Crystal & System & Theory & Remark & Result \\
\hline
WOCl4 + CH3SH → WO(CH3S)Cl3 + HCl (gas-phase protonolysis) & - & r²SCAN-D4//ωB97X-D3(BJ) & the same calculation in ωB97M-V missed its lab check on transition metals' reaction enthalpies & reaction enthalpy ΔHr (298 K) 9.3 kJ mol⁻¹ \\
gas-phase reaction HfCpCl3 + Si(OH)(OSiH3)3 → Hf(OH)Cl3 + Si(OSiH3)3(cyclo[CHCHCHCHCH]) & second reactant: a molecular model of a lone silanol; surface modeled: silica & PW6B95-D3(BJ)//ωB97X-D3(BJ) & not checked against measurements; the saddle lies below the separated products; another of the model's groups binds in the highest saddle, which may lie too low & H(TS) − H(separated reactants) at 298 K on the singlet (S = 0) surface 100.2 kJ mol⁻¹ \\
aqueous reaction H3PO4 + Hf(OH)3(NHHf(OH)3) → P(O)(OH)2(OHf(OH)3) + Hf(OH)3(NH2) & undissociated solutes at 1 mol L⁻¹ in pure water, no explicit solvent molecules & DLPNO-CCSD(T)/CBS//B3LYP-D4 plus ωB97M-V/SMD solvation & checked against only a few measurements & ΔG at 25 °C -86.6 kJ mol⁻¹ \\
the gas-phase dissociative electron attachment e⁻ + FeCpMe(CO)2 → FeCpMe(CO)⁻ + CO & - & PBE0-D3(BJ)//ωB97X-D3(BJ) & not checked against measurements; the double hybrid and the other functionals disagree & thermochemical threshold Eth(0 K) 0.34 eV \\
amorphous InGaZnO4 of low density (5.24 g/cm³) & Ga atom (neighbours O at 1.82, 1.84, 1.84 and 1.87 Å; nearest metal Ga at 3.08 Å; 4.58 Å from the defect) at an O vacancy holding one H (charge 0; as H on metal; the missing O was bonded to 1 In, 1 Ga and 1 Zn; nearest metals In at 1.5 Å, Ga at 1.8 Å, Zn at 2.2 Å, Zn at 3.4 Å and Zn at 3.5 Å) & HSE06 on r²SCAN geometries & not checked against measurements; a learned potential made the glass; this method's Ga and In couplings were 30 to 70% too small in two measured radicals; the isotropic part lacks core polarization; this form is never the stable one in HSE06 & Ga-69 isotropic HFCC 74.6 MHz; smallest-magnitude ⁶⁹Ga A-tensor principal value 70.9 MHz; principal ⁶⁹Ga hyperfine coupling constant of intermediate magnitude 71.3 MHz; principal ⁶⁹Ga HFCC (largest in magnitude) 81.6 MHz \\
hydroxyl-covered monoclinic HfO2(001) with 7.6 bridged OH groups per nm² & band of the Hf-O stretch of OH bonded to three Hf (mixed with the symmetric Hf-O stretch of OH bonded to two Hf; the higher in wavenumber of 2 such; one mode per cell) at the reacting site before the step O-H* + O-HfCl3* → (O)2HfCl2* + HCl (earlier: HfCl4 binds at O-H and loses Cl as HCl; one surface proton had also moved), cell area 1.1 nm² & r²SCAN+rVV10 & such values missed their lab check in r2SCAN+rVV10; less sure, as it couples to atoms that were held & ν̃_harm 509 cm^-1 \\
pristine MgO(100) surface & reaction MgCl2(THF)* + 2 H* (on O) → Mg vacancy holding 2 H + MgCl2(THF)(g) at a top Mg atom (originally bonded to 5 O), 1.41 nm² surface cell & ωB97M-V//r²SCAN+rVV10 & not checked against measurements; a state may be metastable & energy cost of releasing the etch product from the surface into the gas phase 3.23 eV \\
layered hexagonal (held flat) ZnS with Mg on 33.3% of the cation sites & stress-free, one quasi-random Zn32Mg16S48 cell & HSE06 on r²SCAN+rVV10 geometries & not checked against measurements & energy relative to the wurtzite-type (B4) structure 251.0 meV per formula unit \\
gaseous GaCl(hfac) & name: chloro(hexafluoroacetylacetonato)gallium & ωB97M-V//ωB97X-D3(BJ) & not checked against measurements & adiabatic electron affinity 3.23 eV \\
the aqueous cleavage of the Si-H bond of SiF3-H by acid hydrolysis with H3O⁺ & 3 further explicit waters, etchant at 1 mol/L, an alternative to the lowest path found, associative path & ωB97M-V/SMD//B3LYP-D4 & this method missed its lab check; probably too high, as the hydronium must stay beside the bond & activation free energy at 25 °C (largest rise from the reactants or any earlier minimum) 105.9 kJ mol⁻¹ \\
α-cristobalite SiO2(101) with 4.9 single silanols per nm² & C atom (in C10H28GeO2SbSi2; bonded to 3 H and Si; one of 6 alike) of the adsorbed product of the step O-Ge(OEt)3* + Sb(SiMe3)3 → O-Ge(OEt)2(Sb(SiMe3)2)* + SiMe3(OEt) (earlier: Ge(OEt)4 binds at O-H and loses OEt as EtOH), coverage 0.61 per nm² & r²SCAN ΔSCF on r²SCAN+rVV10 geometries & not checked against measurements; the product may have lower forms; less sure, as electrons probably drifted into a level that the hole pulls down & core-level C 1s binding-energy shift (relative to C bonded to 3 H and Si in gaseous Sb(SiMe3)3) 0.14 eV; final-state (screening) part of the C 1s shift (relative to C bonded to 3 H and Si in gaseous Sb(SiMe3)3) -0.62 eV \\
gas-phase dissociative ionization e⁻ + CoCp(CO)(py) → CoCp(py) + CO⁺ + 2 e⁻ & py: pyridine & B2GP-PLYP-D3(BJ)//ωB97X-D3(BJ) & not checked against measurements; the double hybrid and the other functionals disagree; a ground state's spin is unsure; spin-contaminated & thermochemical threshold Eth(0 K) 14.48 eV \\
pristine CoO(100) surface & ligand transfer O* + SO2Cl2 → O-SO2Cl* + Cl*, which hands Cl to a top Co atom (originally bonded to 5 O), 1.42 nm² surface cell & r²SCAN+rVV10 & includes a rearrangement of the surface & ZPVE correction to ΔE_rxn (product relative to separated reactants) 0.06 eV \\
(110) surface of rutile SnO2, bare before adsorption, with 1.6 H per square nanometre & 1.29 nm² surface cell & RPBE//r²SCAN+rVV10 & electrons probably enter the slab's conduction band, so it's sensitive to the cell and method; sensitive to the slab's thickness & shift of the vacuum level from the unmodified surface, relative to the potential deep in the slab -1.42 eV \\
bilayer of boron phosphide on WSSe (S-W-Se from the bottom) sliding from AbA Bc to AbA Ca stacking & stacking listed bottom to top, anions in uppercase, layers strained to a common in-plane lattice constant & rev-vdW-DF2 & not checked against measurements & in-plane lattice constant 3.221 Å \\
H-adsorbed Nb(110) (θ = 1.1 H/nm², initially adsorbate-free surface) & 0.92 nm² surface cell & r²SCAN+rVV10 & - & avg. Bader partial charge, added H on 3 Nb -0.61 e; mean bonded H-Nb interatomic distance, added H attached to 3 Nb 2.041 Å \\